First-principles data

Crystal	Space group	System	Functional	Remark	Result
trigonal Y2AsSb	P3m1, trigonal	at a pressure of 6 GPa	HSE06 hybrid DFT	-	D(E) averaged from about 0.2 eV below to about 0.2 eV above EF 0.119 states/eV per atom
orthorhombic Fe5Ga intermetallic	Cmmm, orthorhombic	-	r2SCAN meta-GGA	-	D(E) averaged from about 0.2 eV below to about 0.2 eV above EF 0.541 states/eV per atom; spin polarization near EF -36.76 %; maximum spin magnetic moment on a single atom 2.757 Bohr magnetons
hexagonal nickel antimonide (Ni3Sb)	P63/mmc, hexagonal	-	mBEEF	-	D(E) averaged from about 0.2 eV below to about 0.2 eV above EF 0.702 states/eV per atom
trigonal lanthanum aluminum lead germanide (La2Al2Pb3Ge)	P3m1, trigonal	ε_[11-20] = +0.8%, uniaxial	WC	-	D(E) averaged from about 0.2 eV below to about 0.2 eV above EF 0.539 states/eV per atom
tetragonal Sc4ZrAg intermetallic	P4/mmm, tetragonal	biaxial ε∥ = +0.8%, (001) plane	r2SCAN meta-GGA	-	D(E) averaged from about 0.2 eV below to about 0.2 eV above EF 1.381 states/eV per atom; strain energy per atom 0.673 meV per atom; mean in-plane stress σ∥ (positive = tensile) 0.586 GPa
Al5SiS4	I4/m	at 8 GPa	MGGAC	-	D(E) averaged from about 0.2 eV below to about 0.2 eV above EF 0.239 states/eV per atom
hexagonal TaNbPd6 intermetallic	P-6m2, hexagonal	biaxial ε∥ = +1%, (11-20) plane	HSEsol+SOC	-	D(E) averaged from about 0.2 eV below to about 0.2 eV above EF 0.384 states/eV per atom
hexagonal indium lead antimonide (InPbSb)	P63mc, hexagonal	+3% biaxial strain parallel to (0001), zero out-of-plane strain	DFT (PBEsol)	doubtful	D(E) averaged from about 0.2 eV below to about 0.2 eV above EF 0.427 states/eV per atom
tetragonal palladium germanide (Pd2Ge)	P4/nmm, tetragonal	biaxial ε∥ = +2.4%, (001) plane	SG4	-	D(E) averaged from about 0.2 eV below to about 0.2 eV above EF 0.207 states/eV per atom; strain energy per atom 12.74 meV per atom; mean in-plane stress σ∥ (positive = tensile) 5.448 GPa
monoclinic CuAg5Sn2 intermetallic	Pm, monoclinic	-	r2SCAN meta-GGA	-	D(E) averaged from about 0.2 eV below to about 0.2 eV above EF 0.257 states/eV per atom
monoclinic LaPd4Al3 intermetallic	C2/m, monoclinic	biaxial ε∥ = -1%, (0001) plane	TM	-	D(E) averaged from about 0.2 eV below to about 0.2 eV above EF 0.526 states/eV per atom
Pt2NiCoAl6	P3m1	-	vdW-DF2	-	D(E) averaged from about 0.2 eV below to about 0.2 eV above EF 0.340 states/eV per atom